[r²SCAN ΔSCF on r²SCAN+rVV10 geometries] hydroxyl-covered (0001) face of alpha-Al2O3 bearing 15.3 bridged OH groups per square nanometre, C atom (in C3H8HfN; bonded to 3 H and N) of the adsorbed product of the step O-H* + (O)2Hf(NEtMe)2* → (O)3Hf(NEtMe)* + HNEtMe (earlier: Hf(NEtMe)4 binds at O-H and loses NEtMe as HNEtMe, then the grafted group loses NEtMe as HNEtMe to another O-H), at a coverage of 0.73/nm² (remark: not checked against measurements; the product may have lower forms): C 1s binding-energy shift relative to gas-phase Hf(NEtMe)4 (C bonded to 3 H and N), averaged over 4 atoms of this kind = -0.98 eV, initial-state contribution to the C 1s core-level binding-energy shift relative to C bonded to 3 H and N in gaseous Hf(NEtMe)4, averaged over 4 such atoms = -0.49 eV, final-state part of the C 1s binding-energy shift vs. the mean of 4 C atoms bonded to 3 H and N in gas-phase Hf(NEtMe)4 = -0.49 eV